Calculated properties

At the r2SCAN level, a defect pair of yttrium at the hafnium position and carbon at the oxygen position in hafnium zirconate (space group Pc) (polar o-phase, (001) planes stacked Hf/Zr/Hf/Zr, q = -1, O site with 2 × d(Hf–O) of 2.12–2.24 Å and 2 × d(Zr–O) of 2.15–2.26 Å) (remark: such values missed their lab check, which had only other elements) shows an initial-state Zr 3d core-level shift ΔE_B with respect to the perfect crystal for the atom at 2.6 Å from the defect centre of -1.03 eV, an initial-state Zr 3d core-level shift ΔE_B with respect to the perfect crystal for the atom at 2.9 Å from the defect centre of -0.51 eV and an initial-state Zr 3d core-level shift ΔE_B with respect to the perfect crystal for the atom at 5.0 Å from the defect centre of 0.45 eV.